{"compound": "Ge5SiN8", "space_group": "I-4", "system": "(001) in-plane biaxial strain of +2%", "method": "r2SCAN", "cell parameter a [Å]": 6.901, "unit-cell edge length c [Å]": 6.566, "theoretical density [g cm⁻³]": 5.346, "mean nearest-neighbor separation [Å]": 1.812, "distance from nitrogen to the closest atom in its first coordination shell [Å]": 1.760, "longest N–X distance (X = first-shell neighbor) [Å]": 1.878}
{"compound": "tantalum niobium nitride (Ta3NbN4)", "space_group": "Cm", "method": "r2SCAN", "cell parameter a [Å]": 5.914, "lattice parameter b [Å]": 11.25, "unit-cell edge length c [Å]": 2.957, "theoretical density [g cm⁻³]": 13.48, "mean nearest-neighbor separation [Å]": 2.205}
{"compound": "GeSiN2O", "space_group": "Cc", "system": "uniaxial strain ∥ [010]: -1%", "method": "PBEsol", "cell parameter a [Å]": 9.168, "lattice parameter b [Å]": 5.589, "unit-cell edge length c [Å]": 4.994, "theoretical density [g cm⁻³]": 3.757, "mean nearest-neighbor separation [Å]": 1.698, "distance from germanium to the closest atom in its first coordination shell [Å]": 1.766}
{"compound": "SrCaPI", "space_group": "Pmm2", "system": "external pressure of 4.5 GPa", "method": "PBEsol", "cell parameter a [Å]": 4.381, "lattice parameter b [Å]": 4.412, "unit-cell edge length c [Å]": 7.367, "theoretical density [g cm⁻³]": 3.331, "mean nearest-neighbor separation [Å]": 2.735, "distance from iodine to the closest atom in its first coordination shell [Å]": 3.037}